Calculated properties

At the r2SCAN meta-GGA level, rhombohedral InNbO3 in R3 shows a net magnetization of 0.00 μB per atom.
At the GGA-PBE level, rhombohedral LuSc3(BO3)4 in R32 shows a volume per atom of 10.7 Å^3/atom.
At the r²SCAN+U level, CrAs2O7 in P21/c shows a volume per atom of 13.3 Å^3/atom.
At the r2SCAN meta-GGA level, tetragonal CaFeMo2O8 in I-4 shows an E_f of -2.27 eV per atom.